Calculations on Al on Ga's site in ZnInGaO4 in R3m with DD-RSH-CAM (remark: this charge state isn't settled) yield a distance from the Al atom to its nearest neighbour, O (charge +2) of 1.75 Å and a displacement of the Al atom from the lattice site (charge +2) of 0.32 Å.